Simulation summary

Compound, Space group, Case, Theory, Remark, Specific surface energy [J/m^2]
AgCu6, "Immm, No. 71", "(1 0 0) surface plane, film thickness 3.9 Å", hybrid DFT (HSE06), doubtful: it includes the strain energy of another functional's geometry, 1.3
MgCd2Hg2Te5, "Imm2, No. 44", "(1 0 0) surface plane, film thickness 9.2 Å", PET-OMAD-S (machine-learned potential), -, 0.2
ZrTi2Ni9, "R-3m, No. 166", "(0001) surface plane, film thickness 12.5 Å", HSE12s, doubtful: it includes the strain energy of another functional's geometry, 2.3
Ga6SbAs5, "P31m, No. 157", "(10-10) surface plane, film thickness 18.2 Å", DFT (PBEsol), -, 0.6
Rb2TiCl4Br2, "I4/mmm, No. 139", "(1 0 0) surface plane, film thickness 14.3 Å", DFT (PBEsol), -, 0.1
MgPt5Pd2, "I4/mmm, No. 139", "(1 0 0) surface plane, film thickness 7.8 Å", HSE12, doubtful: it includes the strain energy of another functional's geometry, 1.9
Nb3WC4, "R-3m, No. 166", "(11-20) surface plane, film thickness 4.7 Å", DFT (r2SCAN), -, 3.1
Sc4ZrZn, "P4/mmm, No. 123", "(1 1 0) surface plane, film thickness 6.8 Å", PET-MAD-S 1.6 (machine-learned potential), -, 1.3
MnFe2Ge, "F-43m, No. 216", "(1 1 0) surface plane, film thickness 6.0 Å", DFT (r2SCAN), doubtful, 1.6
Y6Au5Sn, "Cmmm, No. 65", "(0 1 0) surface plane, film thickness 15.2 Å", vdW-DF2, doubtful: it includes the strain energy of another functional's geometry, 0.8
YCo2Si2, "I4/mmm, No. 139", "(1 0 0) surface plane, film thickness 7.7 Å", vdW-DF3-opt2, doubtful: it includes the strain energy of another functional's geometry, 2.4
Mn2AlSi, P4/mmm, "(110) surface, 6.1 Å film", hybrid DFT (HSE06), doubtful: it includes the strain energy of another functional's geometry, -0.4
AuAg, "P-3m1, No. 164", "(0001) surface plane, film thickness 9.5 Å", hybrid DFT (HSE06), doubtful: it includes the strain energy of another functional's geometry, 0.6
Be3ZnCd2Se3Te3, "P31m, No. 157", "(10-10) surface plane, film thickness 18.3 Å", DFT (PBEsol), -, 0.3
Sc3SeS2, Immm, "(001) surface, 11.1 Å film", MS-B86bl, doubtful: it includes the strain energy of another functional's geometry, 1.0
SrLa7, "Immm, No. 71", "(1 0 0) surface plane, film thickness 5.5 Å", DFT (PBEsol), -, 0.8
Sc2IrPt, P4/mmm, "(110) surface, 6.8 Å film", WC, doubtful: it includes the strain energy of another functional's geometry, 1.6
MoNi2, "P6/mmm, No. 191", "(10-11) surface plane, film thickness 10.2 Å", EAM (force field), -, 1.8
HfSnSe2Te2, "C2/m, No. 12", "(1 0 0) surface plane, film thickness 12.4 Å", DFT (PBEsol), -, 0.1
MgLa3Al, Cmcm, "(001) surface, 10.9 Å film", PET-OMat-S (machine-learned potential), -, 0.7
Ti2TaMn, "P4/mmm, No. 123", "(1 1 0) surface plane, film thickness 4.2 Å", hybrid DFT (HSE06), doubtful: it includes the strain energy of another functional's geometry, 2.4
Ti2Pt3Zn2, "R-3m, No. 166", "(0001) surface plane, film thickness 13.2 Å", OFR2, doubtful: it includes the strain energy of another functional's geometry, 1.0
Ca2N2I, "C2/c, No. 15", "(0 1 0) surface plane, film thickness 6.1 Å", DFT (PBEsol), -, 0.5
ThAsS, "P4/nmm, No. 129", "(1 0 1) surface plane, film thickness 10.7 Å", SG4, doubtful: it includes the strain energy of another functional's geometry, 1.0
CaCl2, "P42/mnm, No. 136", "(1 0 1) surface plane, film thickness 13.9 Å", DFT (PBEsol), "doubtful: the cells may differ in a second way, such as a distortion that only some of them made, so their differences needn't come from the stated change", 0.3
LaIrAl, "Pnma, No. 62", "(0 1 0) surface plane, film thickness 4.2 Å", DFT (PBEsol), -, 1.1
V2RhC, "R3m, No. 160", "(11-20) surface plane, film thickness 7.1 Å", BEEF-vdW, doubtful: it includes the strain energy of another functional's geometry, 2.8
Sc2VC2, C2/c, "(010) surface, 19.3 Å film", hybrid DFT (HSE06), doubtful: it includes the strain energy of another functional's geometry, 2.3
Ti4InBiN2, P-6m2, "(11-20) surface, 4.8 Å film", DFT (PBEsol), -, 1.6
TiPt, "P4/mmm, No. 123", "(1 1 0) surface plane, film thickness 17.7 Å", PET-MAD-S 1.6 (machine-learned potential), -, 2.2
Y4IrAg3, "P4/mmm, No. 123", "(1 1 0) surface plane, film thickness 9.9 Å", r2SCAN+rVV10, -, 1.2
Sr3CaZn2, "P4mm, No. 99", "(1 1 0) surface plane, film thickness 10.9 Å", DFT (r2SCAN), -, 0.5